Simulation summary

cleavage of adsorbed SiHI3 into adsorbed SiI3 and one H adatom on the Si-terminated (021) face of TiSi2 in the C49 structure (lattice constants ordered a < c < b) / rev-vdW-DF2 / TS Si···H distance (bond cleavage) 1.57 angstrom / modulus of the imaginary harmonic frequency of the transition structure on a rigid slab 135 1/cm / net charge on the adsorbate at the saddle point (Bader partitioning) -0.16 e / zero-point vibrational energy correction to the forward reaction barrier -0.03 eV
Cu(111)/Ru(0001) interface (fcc/hcp), listed from the bottom up, coherent, strained by up to 3.5%, close-packed rows parallel / DFT-r2SCAN (remark: this method missed its lab check; an idealized interface) / W_ad (Ru on Cu) 3.72 J/m²
amorphous InGaZnO_x (In/Ga/Zn molar ratio 5/1/3), O atom (neighbours Zn at 2.00 Å (which has 4 O), In at 2.17 Å (6 O), In at 2.17 Å (5 O), In at 2.20 Å (5 O); 2.75 Å from the defect) at an O vacancy (charge +2; the missing O was bonded to 3 In and 1 Zn; nearest metals In at 2.3 Å, In at 2.3 Å, Zn at 2.6 Å, In at 2.6 Å and In at 3.7 Å) / r²SCAN ΔSCF (remark: not checked against measurements; a learned potential made the glass; without the cell's charged background, about 0.2 eV higher per unit of positive charge) / core-electron binding energy shift ΔCEBE of O 1s from the O mean in the defect-free film 0.09 eV
Bi-for-Te substitution in a freestanding 2H-phase MoTe2 monolayer / rev-vdW-DF2 (remark: such values missed their lab check) / (0/+1) thermodynamic transition level above the valence band edge -0.18 eV / (0/+1) thermodynamic transition level below the conduction band edge 1.29 eV / (+1/0) charge transition level relative to the vacuum level -5.26 eV / (-1/0) thermodynamic transition level above the valence band edge 0.42 eV / (-1/0) thermodynamic transition level below the conduction band edge 0.69 eV / (0/-1) charge transition level relative to the vacuum level -4.66 eV
AlN(0001) (initially 0.75 ML NH2 + 0.25 ML NH3 filling the Al top sites) with 1.0 F atoms per nm² in place of NH2, reaction NH2(surface) + 1/2 F2(g) → F(surface) + 1/2 N2(g) + H2(g), surface unit cell of 1.00 nm² / RPBE//r²SCAN+rVV10 (remark: not checked against measurements; the polar slab has an unscreened field) / mean ΔE_rxn from zero up to this coverage -3.82 eV
TiN(100) (clean surface), reaction MoF6 → MoF5* + F* at a full inhibitor layer of pyridine (bound by pyridine → C5H4N* + ½ H2; 4.5 per nm²), 10 Pa gas pressure, 1.78 nm² cell / transition-state theory on rev-vdW-DF2//r²SCAN+rVV10 (remark: not checked against measurements; each molecule is taken to wait as the bound ion; from a constrained structure, not a true saddle; the top may be a constrained point on the way into the layer; with estimated vibrations) / lg(k_rev/s⁻¹), T = 400 °C 7.3
indium gallium zinc oxide InGaZnO4 (P2/m, #10), Ga self-interstitial, Ga and Zn ordered in rows, charge +1, on the In site with 6 O at 2.15 to 2.21 Å, atom: Ga with 4 O at 1.91 to 1.99 Å and 1 In at 2.39 Å, part of the defect / PBEsol ΔSCF on r²SCAN geometries (remark: such values missed their lab check, which had only other elements; metastable, as the same atoms form a lower defect) / Ga 2p BE shift vs. pristine crystal 0.02 eV
C2H4 adsorbed on Al-terminated RuAl(100) precovered with 9.3 Al per nm², 1.07 nm² cell / rev-vdW-DF2 / Bader charge on the adsorbate (net) -1.35 e / ΔWF on adsorption -0.11 eV / largest harmonic frequency of the adsorbed species 2950 1/cm
hydroxylated MgO(111), with 13.1 bridging OH per nm², band of the antisymmetric Mo-O stretch of O bonded to Mo (one mode per cell) at the reacting site after the step O-H* + MoO2Cl2 → O-MoO2Cl* + HCl, 0.9 nm² supercell / r²SCAN+rVV10 (remark: the product may have lower forms) / average length of the stretching bonds 1.703 angstrom / bond-projected interatomic force constant in Cartesian coordinates 44.8 eV/Å²
amorphous InGaZnO_x (In/Ga/Zn molar ratio 2/1/1), Ga atom (bonded to 4 O; 3.49 Å from the defect) at an O vacancy holding two H (charge 0; as two H on metals; the missing O was bonded to 4 In; nearest metals In at 1.9 Å, In at 2.4 Å, In at 2.6 Å, In at 3.5 Å and In at 3.6 Å) / DFT-r2SCAN (remark: not checked against measurements; a learned potential made the glass; includes a lasting rearrangement of the glass; with the core hole its sign may differ) / ΔE_B(Ga 1s, initial state) with respect to the pristine-film Ga average 0.03 eV / initial-state Ga 1s core-level binding energy shift relative to the same atom in the defect-free structure 0.07 eV
W (Im-3m), off-center H on W's site / DFT-PBEsol (remark: not checked against measurements) / defect formation energy relative to the lowest-energy H site 2.11 eV
the gas-phase dissociative ionization e⁻ + Mg(allyl) → Mg + allyl⁺ + 2 e⁻ / CCSD(T)//ωB97X-D3(BJ) (remark: not checked against measurements) / thermochemical threshold at 0 K 8.67 eV
reaction Ni(Me-amd)* → Ni* + Me-amd* on Al/Ni-terminated NiAl(110), Me-amd: N,N'-dimethylacetamidinate / RPBE//rev-vdW-DF2 (remark: this method puts whole depositions too far uphill) / reaction energy with each species adsorbed separately 0.38 eV
gas-phase dissociative electron attachment e⁻ + PH2Et → PH2 + C2H5⁻ / CCSD(T)//ωB97X-D3(BJ) (remark: not checked against measurements) / thermochemical threshold at 0 K 3.14 eV
gaseous Mo(C4H6), name: (butadiene)molybdenum / ωB97M-V//ωB97X-D3(BJ) (remark: a ground state's spin is unsure) / Mo(4d) character of the hole left by vertical ionisation 79 % / C(2p) character of the hole left by vertical ionisation 18 % / √⟨r²⟩ of the orbital emptied upon vertical ionization 1.5 angstrom
amorphous SiO2 with 4.1 OH per nm², reaction [C2H2N3]* + MoCl5 → Cl* + [C2H2N3]MoCl4 at a full inhibitor layer of 1,2,4-triazole (bound by triazole + OH* → C2H2N3* + H2O; 3.4 per nm²), 1.45 nm² cell / rev-vdW-DF2//r²SCAN+rVV10 (remark: not checked against measurements; one patch of a glass that a learned potential made; the slab has a lower form) / transition-state energy relative to the separated reactants -0.12 eV / reaction barrier from the adsorbed state 1.22 eV / reaction energy before product desorption, relative to the separated reactants -0.45 eV / net reaction energy with reactants and products at infinite separation 0.26 eV
pair of neutral Cr and Xe atoms in vacuum, ΔE = E_pair − ΣE_atom, lowest electronic state identified / scalar-relativistic ωB97M-V (remark: not checked against measurements) / pair interaction energy at an interatomic distance of 2.2 Å 2.027 eV / pair interaction energy at an interatomic distance of 2.4 Å 0.990 eV / pair interaction energy at an interatomic distance of 2.6 Å 0.498 eV / pair interaction energy at an interatomic distance of 2.8 Å 0.270 eV / pair interaction energy at an interatomic distance of 3 Å 0.161 eV / pair interaction energy at an interatomic distance of 3.25 Å 0.095 eV
coincidence interface of Ir(111) with two sheets of graphene, surface cell ratio 13:16, relative rotation 13.9°, residual graphene strain -0.5% / -0.5% / rev-vdW-DF2 (remark: the same calculation in r2SCAN missed its lab check; an idealized interface) / work of adhesion 0.42 J/m²
amorphous In-Ga-Zn oxide (In:Ga:Zn = 1:2:1), In atom (bonded to 6 O at 2.07 to 2.52 Å), defect-free, quenched sample 2 / LAK on r²SCAN geometries (remark: such values missed their lab check, which had only other elements; a learned potential made the glass) / ¹¹⁵In NMR quadrupolar coupling parameter C_Q -208 MHz
[Mn(H2O)6]^2+ + C6H5N3 <=> [Mn(C6H5N3)(H2O)5]^2+ + H2O (aqueous), ligand, in any protonation state: benzotriazole / r²SCAN-D4/SMD//B3LYP-D4 with no outer waters (remark: the same calculation in ωB97M-V/SMD missed its lab check; the method's mean absolute error on like measurements is 8.8 log units) / log stability constant (log₁₀ K) at 25 °C -0.6
Si(100)-(2×1), with one Br on each dimer atom, etch step (*Si)2(*SiBr)SiBr + H(g) → Si-H-Si, with the radical bridging the two atoms whose bond has parted (H• breaking the Si-Si dimer bond), 1.18 nm² cell / r²SCAN+rVV10 (remark: not checked against measurements) / adsorption energy before reaction (negative if bound) -0.09 eV
Ru(0001)-mediated conversion of Ru(cyclo[C(CHCH3)CHCHCHCHCH])(1,3-CHD)* to Ru(1,3-CHD)* and cyclo[C(CHCH3)CHCHCHCHCH]*, chd: 1,3-cyclohexadiene / rev-vdW-DF2 (remark: this method missed its lab check; close to its periodic image, so may depend on the cell's size; the barrier may be far too high, as the path may not begin at the reactant's lowest pose; no saddle, as the path falls straight to the products) / activation energy along the proposed path, from the adsorbed reactant 0.39 eV
bare (0001)-oriented β-Si3N4 surface, surface Si atom (bonded to 3 N, and to Cl of the adsorbate; 0.2 Å below the adsorbate-free surface's top heavy atom) beside reacted SiH2Cl2 (split into ClH2Si (on N and Si) and Cl (on Si)), adsorbed at a surface density of 0.67 × 10¹⁴ per cm² / r²SCAN ΔSCF on r²SCAN+rVV10 geometries (remark: its lab check passed, but had no case like this; the surface is metastable, as it has a lower form; other products may be lower) / Si 2p3/2 XPS peak position on a binding-energy scale zeroed at the adsorbate-free surface's vacuum level and calibrated with one measured line 107.96 eV / ΔBE(Si 2p3/2) vs. the substrate peak 1.15 eV / initial-state contribution to the Si 2p3/2 core-level shift relative to the substrate peak 1.11 eV / Si 2p3/2 final-state shift vs. the substrate line 0.04 eV
aluminum antimonide AlSb, Sn replacing Sb, q = -1 / DFT-r2SCAN / Sn–Al distance to the 4 nearest Al neighbors 2.63 angstrom / stretching force constant between tin and each of its 4 nearest aluminum atoms 6.0 eV/Å²
Lu5Pt3 intermetallic (P63/mcm, #193), geometry optimized at the r²SCAN level / DFT-r2SCAN / ballistic conductance per unit area across the (0001) plane 0.515 ×10¹⁵ S/m² / ballistic conductance per unit area across the (10-10) plane 0.335 ×10¹⁵ S/m² / ballistic conductance per unit area across the (11-20) plane 0.337 ×10¹⁵ S/m² / ballistic conductance per unit area across the (10-11) plane 0.455 ×10¹⁵ S/m²
decomposition of adsorbed cyclo[CH2CH2CH2CH2CH2CH] to adsorbed cyclo[CH2CH2CH2CH2CHCH] and adsorbed H on Si-terminated tetragonal WSi2(112) / r²SCAN+rVV10//rev-vdW-DF2 (remark: the same calculation in rev-vdW-DF2 missed its lab check) / activation energy (E_a) relative to the adsorbed reactant state 1.76 eV
wurtzite-type Al0.67Sc0.33N with lanthanum substituted on 16.7% of the cation sites, (0001) layer biaxially strained by +3%, one Al24Sc16La8N48 quasirandom cell, no configurational averaging / DFT (LDA) (remark: not checked against measurements) / a-axis lattice constant 3.493 angstrom / c lattice parameter 4.878 angstrom
gas-phase reaction Al(N(CH3)2)I2 → AlHI2 + CH3NCH2 / CCSD(T)//PBE0-D3(BJ) (remark: the same calculation in ωB97M-V missed its lab check on main-group barriers; the saddle lies below the separated products) / transition-state enthalpy relative to reactants at 298 K, one step 166.8 kJ mol⁻¹
A-La2O3, vacancy–vacancy complex (V_{O}–V_{O}), charge -3, spin 3/2, on the O site with 4 La at a mean 2.39 Å and the O site with 4 La at a mean 2.39 Å, about C2h symmetry, nucleus: La with 5 O at 2.40 to 2.90 Å, with the most spin, mean of 2 alike / r²SCAN on HSE06 geometries (remark: the ground state is unsure) / Voronoi atomic spin population ρ 0.585 electrons
KAu4Sn6 intermetallic (Fddd, #70), relaxed using the r2SCAN functional, a the shortest axis and c the longest / LAK + Boltzmann transport with a constant mean free path (remark: not checked against measurements) / transverse Lorentz-force magnetoresistance Δρ/ρ (mean over three axes, B × MFP = 100 T nm) 7.4 % / transverse Lorentz-force magnetoresistance Δρ/ρ (mean over three axes, B × MFP = 1000 T nm) 130 % / orbital LMR at B × MFP = 100 T nm (mean of three axes) 3.7 % / orbital LMR at B × MFP = 1000 T nm (mean of three axes) 34 %
polar Pca2₁ HfO2 with cation-site fractions of 12.5% Sc and 12.5% Ta, σ = 0, Hf24Sc4Ta4O64 SQS (one configuration), monodomain, direction 1 = longest axis, direction 3 = +P defined from the fluorite structure / DFT-PBEsol (remark: not checked against measurements) / piezoelectric charge constant d33 -1.8 pm/V / piezoelectric charge constant d31 -3.7 pm/V / piezoelectric charge constant d32 -1.9 pm/V / piezoelectric charge constant d15 -3.5 pm/V / piezoelectric charge constant d24 7.7 pm/V / effective piezoelectric coefficient d33,f of a clamped film along c -3.51 pm/V
conversion of surface-bound cyclo[CH(O)CH2CH2CHCHCH2CH2CH] to cyclo[CCH2CH2CH(O)CHCH2CH2CH] by O adatoms, with OH* as co-product, on Rh(111) / RPBE//rev-vdW-DF2 (remark: not checked against measurements) / reaction energy with each species adsorbed separately 0.05 eV